Calculated properties

According to r²SCAN+U, Ba3NiO4 (R-3) has a shear modulus μ of 34 GPa and a Young's modulus E of 90 GPa. At the r²SCAN+rVV10 level, Cs2Cd3S4 (Pnma) shows a shear modulus μ of 14 GPa and a Young's modulus E of 35 GPa. According to DFT-r2SCAN, Gd8Y4Al17Si3O45N3 (P1) has a shear modulus μ of 111 GPa and a Young's modulus E of 277 GPa. According to DFT-r2SCAN, RuPt8 (P-31m) has a shear modulus μ of 81 GPa and a Young's modulus E of 221 GPa. At the DFT-r2SCAN level, CsTb7Ni4Cu12Si14As2 (P4/mmm) shows a shear modulus μ of 57 GPa and a Young's modulus E of 144 GPa. According to r²SCAN+U, Cu2HfO4 (I41/a) has a shear modulus μ of 88 GPa and a Young's modulus E of 234 GPa. At the DFT-r2SCAN level, Al2CS (I-42d) shows a shear modulus μ of 75 GPa and a Young's modulus E of 186 GPa. At the r²SCAN+rVV10 level, Y6In3O2 (I4/mmm) shows a shear modulus μ of 34 GPa and a Young's modulus E of 88 GPa. At the r²SCAN+D4 level, (As4SeS2)(As4S3)2 (P-1) shows a shear modulus μ of 6 GPa and a Young's modulus E of 14 GPa. At the DFT-r2SCAN level, WGaSn (P4/nmm) shows a shear modulus μ of 88.1 GPa and a Young's modulus E of 221 GPa. According to DFT-r2SCAN, Y3AlThGe3O14 (R-3m) has a shear modulus μ of 113 GPa and a Young's modulus E of 288 GPa. According to r²SCAN+rVV10, Hg10TiGe4Te20 (I-4) has a shear modulus μ of 15 GPa and a Young's modulus E of 39 GPa. According to DFT-r2SCAN, ErAuO2 (R-3m) has a shear modulus μ of 30 GPa and a Young's modulus E of 84 GPa. According to DFT-r2SCAN, Sr3Rh8O16 (Pmm2) has a shear modulus μ of 46 GPa and a Young's modulus E of 121 GPa. According to DFT-r2SCAN, Sc6Ge2VS6 (Fm-3m) has a shear modulus μ of 59 GPa and a Young's modulus E of 143 GPa. At the DFT-r2SCAN level, Ni2TiTe2 (Pnma) shows a shear modulus μ of 17 GPa and a Young's modulus E of 43 GPa. At the DFT-r2SCAN level, Cs2La4Y2Ge5Se7 (P1) shows a shear modulus μ of 18 GPa and a Young's modulus E of 46 GPa. According to r²SCAN+U+rVV10, Cu7Al2O10 (P-1) has a shear modulus μ of 41 GPa and a Young's modulus E of 110 GPa. At the DFT-r2SCAN level, ordered Hf0.5Ti0.5Tc (Fm-3m) shows a shear modulus μ of 77 GPa and a Young's modulus E of 205 GPa. At the DFT-r2SCAN level, BeZr2SiTe2 (P-4m2) shows a shear modulus μ of 29 GPa and a Young's modulus E of 69 GPa. According to r²SCAN+rVV10, OsIr2 (P3112) has a shear modulus μ of 271 GPa and a Young's modulus E of 665 GPa. According to DFT-r2SCAN, CaTh(PO4)2 (I-4m2) has a shear modulus μ of 49 GPa and a Young's modulus E of 132 GPa. According to DFT-r2SCAN, Ta4Os (I4/m) has a shear modulus μ of 93 GPa and a Young's modulus E of 248 GPa. At the r²SCAN+D4 level, SiS2 (P21/c) shows a shear modulus μ of 11 GPa and a Young's modulus E of 26 GPa. According to r²SCAN+rVV10, CdSc2Te4 (Fd-3m) has a shear modulus μ of 16 GPa and a Young's modulus E of 44 GPa. At the DFT-r2SCAN level, Sc16Al5N12 (Pmma) shows a shear modulus μ of 111 GPa and a Young's modulus E of 267 GPa. At the DFT-r2SCAN level, KBiTe2 (C2/c) shows a shear modulus μ of 7 GPa and a Young's modulus E of 19 GPa. According to DFT-r2SCAN, NaMgZnBeScSe5 (Pm) has a shear modulus μ of 20.9 GPa and a Young's modulus E of 55.4 GPa. According to DFT-r2SCAN, ScMoGaGe3 (C2) has a shear modulus μ of 84 GPa and a Young's modulus E of 206 GPa. According to DFT-PBEsol, KBa7Sc4Nb4O24 (P-43m) has a shear modulus μ of 93 GPa and a Young's modulus E of 232 GPa. At the DFT-r2SCAN level, Ca2ScO3 (I4/mmm) shows a shear modulus μ of 92 GPa and a Young's modulus E of 225 GPa. At the DFT-r2SCAN level, Cs3P7 (P41) shows a shear modulus μ of 5 GPa and a Young's modulus E of 14 GPa.